Calculated properties

## ClNSi (Pca2_1)
r2SCAN+D4 results
net magnetic moment μ: 0.00 μB/atom

## Ca7O19W4 (C2/m)
r2SCANh results
net magnetic moment μ: 0.00 μB/atom

## 1T-titanium(IV) telluride (P-3m1)
optB86b-vdW results
net magnetic moment μ: 0.00 μB/atom

## NiPSc2 (Amm2)
DFT (r2SCAN) results
net magnetic moment μ: 0.00 μB/atom

## sulvanite-type copper niobium selenide
HSEsol results
net magnetic moment μ: 0.00 μB/atom

## S4SrY2 (Pnma)
r2SCAN+rVV10 results
net magnetic moment μ: 0.00 μB/atom

## (C2H10N2)Br2 (C2/m)
r2SCAN+D4 results
net magnetic moment μ: 0.00 μB/atom

## Be2Se3Zn (Cc)
hybrid DFT (HSE06) results
net magnetic moment μ: 0.00 μB/atom